First-principles data

Eu$_{3}$Al$_{2}$P$_{4}$ [C2/c, no. 15] was studied in PBE+U, where its net magnetic moment equals 2.33 μB per atom.